Calculated properties

Calculations on Nd-doped polar orthorhombic ZrO2 (Pca2₁) with Nd on 6.25% of cation sites and charge-compensating vacancies on 1.56% of O sites ((111) film biaxially strained by -2%, one Zr30Nd2O63 SQS, P reversal in 32 f.u., lowest path found, path unconstrained) with r2SCAN+rVV10 (remark: not checked against measurements) yield an energy barrier for polarization reversal of 28.1 meV per formula unit.